Calculated properties

At the r2SCAN level, cadmium substituting for mercury (Cd_Hg) in CuHg2GaSe4 (I-42m, No. 121) (1 in 8) shows a cell parameter a of 5.831 Å, a cell length c of 11.97 Å, a mean dopant-site bond length (CN = 4) of 2.647 Å and a lattice volume change on a per-atom basis of -0.117 %. According to HSE06, WTiC2 (Pmm2, No. 25) has a density of states within about 0.4 eV of the Fermi energy of 0.513 states/eV per atom. At the HISS level, an ultrathin sheet of Cu2ZrS3 shows a calculated largest spacing between adjacent energy levels near the Fermi level of 1.867 eV and a calculated highest occupied to lowest unoccupied eigenvalue gap of 1.867 eV. According to r2SCAN, Pt5Ag (Pm, No. 6) has a cell parameter a of 2.741 Å, a lattice parameter b of 4.713 Å, a cell length c of 7.393 Å, a ρ of 19.16 g/cc, an average nearest-neighbour interatomic distance of 2.741 Å and an average nearest-neighbor distance around Ag (CN = 12) of 2.817 Å. At the HSE06 level, Bi3As5Se12 (Pm) (remark: doubtful: the cell and its end members may not have kept one structure) shows a mixing energy relative to Bi2Se3 and As2Se3 in the Pnma structure of 25.73 meV/atom. According to r2SCAN, a neutral antimony-on-scandium antisite (Sb_Sc) (11-fold site) in Sc6IrSb2 (P31m, No. 157) (27-atom cell) has a density of states within about 0.4 eV of the Fermi energy of 0.836 states/eV per atom. At the HSE12s level, the Ni8P (100) surface (I4/mmm, No. 139) (10.9 Å film) (remark: doubtful: the cells may be in different spin or electronic states, so their differences needn't come from the stated change) shows a net spin moment of 0.8 μ_B/atom. At the r2SCAN level, the (10-11) surface of RhPd4 (R-3m) (4.7 Å film) shows an electron work function of 5.1 eV. According to r2SCAN, Ni substituting for Ti in SrTiO3 (Imma) (1 in 6) has a ΔE_sub of 8.1 eV. According to LDA, VIn15Se16 (P3m1, No. 156) has a maximum local spin moment of 1.794 μB. According to r2SCAN+rVV10, the Mn6Ge2P (10-10) surface (P-62m, No. 189) (10.9 Å film) has an electron work function of 4.3 eV. At the PBEsol+DMFT level, fluorine substituting for oxygen (F_O) (2-fold site) in magnesium molybdate (MgMoO4) (C2/c, No. 15) (1 in 24) shows a largest persistent d-electron local moment in the paramagnet of 0.895 μB and a max. instantaneous d moment of 1.638 μB. According to r2SCAN, YScO2 (R-3m, No. 166) has a ΔEf of -3.2 eV per atom. According to PBEsol, Zn2SnPbAs2Sb2 (C2, No. 5) has a ΔEf of 0.0 eV per atom. According to rev-vdW-DF2, Ti3Ta (Imm2, No. 44) has a density of states within about 0.2 eV of the Fermi energy of 1.291 states/eV per atom and an average electron speed at the Fermi level of 2.778 10⁵ m/s. At the PBEsol level, Mg3Ru2PtSn3 (P-62m, No. 189) shows a bulk modulus B of 118 GPa.